Calculated properties

## 4H-silicon carbide, Be on the Si site adjacent to P on the C site, energetically preferred configuration in each charge state
DD-r2SCAN results
remark: not checked against measurements
lowest principal value of the elastic dipole tensor for q = -1, EF = E_VBM (positive = expansive): 11.7 eV
median eigenvalue of Pij for q = -1 and EF = Ev (positive = lattice expansion): 12.8 eV
largest elastic dipole eigenvalue at charge -1, Fermi energy at the valence-band maximum (positive if the lattice expands): 16.9 eV